Calculated properties

r2SCAN gives Ag6Y5La (Cmmm) an imaginary part of the interband dielectric function at 0.5 eV of 61, an imaginary part of the interband dielectric function at 0.75 eV of 50, an imaginary part of the interband dielectric function at 1 eV of 27, an imaginary part of the interband dielectric function at 1.25 eV of 12, an imaginary part of the interband dielectric function at 1.5 eV of 8.2 and an imaginary part of the interband dielectric function at 2 eV of 7.2.
r2SCAN gives Au2Cu8Pt (Immm) an imaginary part of the interband dielectric function at 3 eV of 8.8 and an imaginary part of the interband dielectric function at 5 eV of 4.7.
r2SCAN predicts that Pt3RhGe4 (Pm) has an imaginary part of the interband dielectric function at 3 eV of 17 and an imaginary part of the interband dielectric function at 5 eV of 12.
r2SCAN gives AgLa (Pnma) an imaginary part of the interband dielectric function at 0.5 eV of 74, an imaginary part of the interband dielectric function at 0.75 eV of 57, an imaginary part of the interband dielectric function at 1 eV of 43, an imaginary part of the interband dielectric function at 1.25 eV of 35, an imaginary part of the interband dielectric function at 1.5 eV of 23 and an imaginary part of the interband dielectric function at 2 eV of 11.
r2SCAN gives Sc3AsN (Cmcm) an imaginary part of the interband dielectric function at 3 eV of 10 and an imaginary part of the interband dielectric function at 5 eV of 8.8.
r2SCAN gives Pt2RuLa3 (P4/mmm) an imaginary part of the interband dielectric function at 3 eV of 14 and an imaginary part of the interband dielectric function at 5 eV of 9.8.
r2SCAN predicts that La12ZnAl3 (P4/mmm) has an imaginary part of the interband dielectric function at 3 eV of 8.3 and an imaginary part of the interband dielectric function at 5 eV of 6.7.
r2SCAN predicts that Cr2SiB2 (Cmmm) has an imaginary part of the interband dielectric function at 0.5 eV of 21, an imaginary part of the interband dielectric function at 0.75 eV of 20, an imaginary part of the interband dielectric function at 1 eV of 22, an imaginary part of the interband dielectric function at 1.25 eV of 17, an imaginary part of the interband dielectric function at 1.5 eV of 20 and an imaginary part of the interband dielectric function at 2 eV of 33.